formula & symmetry & case & theory & remark & directional harmonic mean hole mass ⟨1/m$_{h}$*⟩⁻¹ [m_0] \\
\hline
orthorhombic Hf$_{2}$PbSrO$_{6}$ & Pmm2 & keeping the BaPbHf$_{2}$O$_{6}$ lattice & PBE & doubtful & 1.769 \\
tetragonal La$_{2}$MgO$_{4}$ & I4/mmm & - & PBEsol & - & 1.748 \\